When HfRh3 (Cu3Au type, Pm-3m) at ambient pressure is measured, a = 3.911 Å. We ran DFT (PBEsol) on L12 HfRh3 (at a pressure of 15 GPa) and found that its lattice constant a is 3.820 Å, its density is 14.51 g/cm³, its mean distance to the nearest neighbour is 2.701 Å, its shortest distance from Rh to its first shell of neighbours is 2.701 Å, its longest distance from Rh to its first shell of neighbours is 2.701 Å and its change in volume is -5.190 %.
When Ag2Tl3MnF9 (#26) is calculated with PBE+U, the lattice constant a is 7.768 Å, the lattice constant b is 10.90 Å and the lattice constant c is 6.407 Å.
We ran DFT (PBE) on HfZr4C2N3 (Cm) (-0.8% biaxial strain in the (001) plane) and found that its lattice constant a is 10.78 Å, its lattice constant b is 3.250 Å, its lattice constant c is 8.045 Å, its density is 8.238 g/cm³, its mean distance to the nearest neighbour is 2.288 Å and its shortest distance from C to its first shell of neighbours is 2.269 Å.
We ran DFT (PBE) on TiSi2O6 (#5) (at a pressure of 5 GPa) and found that its lattice constant a is 8.987 Å, its lattice constant b is 4.736 Å, its lattice constant c is 5.479 Å, its density is 2.849 g/cm³, its mean distance to the nearest neighbour is 1.646 Å and its shortest distance from O to its first shell of neighbours is 1.621 Å.
We ran DFT (PBE) on YScAl2N4 (#25) (-2.25% biaxial strain parallel to (100)) and found that its lattice constant a is 3.110 Å, its lattice constant b is 4.489 Å, its lattice constant c is 6.050 Å, its density is 4.795 g/cm³, its mean distance to the nearest neighbour is 2.102 Å and its shortest distance from Al to its first shell of neighbours is 2.030 Å.
We ran DFT (PBEsol) on Sc5AlN6 (#10) and found that its lattice constant a is 5.413 Å, its lattice constant b is 3.120 Å, its lattice constant c is 7.638 Å, its density is 4.323 g/cm³, its mean distance to the nearest neighbour is 2.186 Å and its β of the conventional cell is 90.31 °.
We ran DFT (PBE) on TiPtNi2Si4 (#6) (-0.8% biaxial strain parallel to (001)) and found that its lattice constant a is 5.384 Å, its lattice constant b is 3.703 Å, its lattice constant c is 5.790 Å, its density is 7.058 g/cm³, its mean distance to the nearest neighbour is 2.356 Å and its shortest distance from Ni to its first shell of neighbours is 2.278 Å.
We ran DFT (PBEsol) on Sr2SnTiO6 (#225) (at a pressure of 5 GPa) and found that its lattice constant a is 7.888 Å, its density is 5.925 g/cm³, its mean distance to the nearest neighbour is 2.107 Å, its shortest distance from Sr to its first shell of neighbours is 2.789 Å, its longest distance from Sr to its first shell of neighbours is 2.789 Å and its change in volume is -2.720 %.